DFT-HSE06 run on tetragonal Au2ZnCl4 in I-42m finished: computed electronic band gap = 2.35 eV
HSE06+D3(BJ) run on triclinic Hg2AsI2 in P-1, with the lattice vectors of Hg2SbI2 finished: computed electronic band gap = 2.40 eV
HSEsol+SOC run on YHfZr2N in P4/mmm finished: computed electronic band gap = 0.00 eV
MN12-SX run on orthorhombic CsRbAgSb in Ama2, +3% biaxial strain in (001), no Poisson relaxation finished: computed electronic band gap = 1.11 eV
DFT (LDA) run on tetragonal V6Zn2C in I4/mmm finished: computed electronic band gap = 0.00 eV
OFR2 run on tetragonal WNi2Al3 in P4/mmm finished: computed electronic band gap = 0.00 eV
DFT-HSE06 run on orthorhombic AlGaN2 in Cmmm finished: computed electronic band gap = 4.21 eV
DFT-r2SCAN run on tetragonal Ta2Pd3Ag in P4mm finished: computed electronic band gap = 0.00 eV